Y5As3 (P63/mcm) was studied in r2SCAN, where its K_0 equals 80 GPa. Within r2SCAN, MgSnSb2 (I-42d) (temperature: 300) is found to have a κ_L along the highest-κ direction at 300 K (r2SCAN, BTE) of 9.99 W/(m·K), a r2SCAN-BTE orientationally averaged lattice thermal conductivity at 300 K in the isotopically pure limit of 9.87 W/(m·K), a proportion of heat-carrying phonon scattering due to four-phonon interactions in an r2SCAN BTE calculation at 300 K of 17.1 %, a Λ_50 at 300 K (phonon BTE, r2SCAN) of 433.9 nm, a κ_ph,a (300 K, r2SCAN BTE) of 9.58 W/(m·K) and a r2SCAN lattice thermal conductivity κ_L in the b direction at 300 K from the phonon Boltzmann equation of 9.58 W/(m·K). CoNi₂Sb₃ (R3̄c) was studied in LDA, where its shear modulus G equals 68 GPa and its Young's modulus E equals 176 GPa. Within PBEsol, PdAuTlPb (P3m1) is found to have a total magnetic moment per atom of 0.00 Bohr magnetons per atom. Within r2SCAN, CrV₇O₁₂ (R3) is found to have a density of 5.04 g/cc, a signed distance to the hull of all other phases (positive above) of 8 meV/atom, an E_coh per atom of 6.13 eV atom⁻¹ and a D(E_F) of 0.50 per eV per atom. Ba₃CaMg₅Bi₆ (P31m) was studied in r²SCANh, where its theoretical direct gap E_g^dir equals 1.48 eV, its density equals 5.73 g/cc and its signed distance to the hull of all other phases (positive above) equals 21 meV/atom. Within r2SCAN, a MgHf₂N₃(001) slab (Immm) is found to have a surface energy σ of 1.52 J/m2. Within r2SCAN, a Cu₂BeSiSe₄(102) slab (I4̄2m) is found to have a surface energy σ of 0.44 J/m2. a CdTeSe(201) slab (P2₁3) was studied in r2SCAN, where its surface energy σ equals 0.29 J/m2. Within HSE06, Mg₂Cd₂SeS₃ (R3m) is found to have a theoretical band-gap energy of 2.21 eV. Zn₄Ta₂O₉ (P3̄c1) was studied in r²SCANh, where its ΔE_f equals -2.33 eV atom⁻¹. Within r2SCAN, the (011) surface of YTa2O5N (Pc) is found to have a surface energy σ of 1.52 J/m2.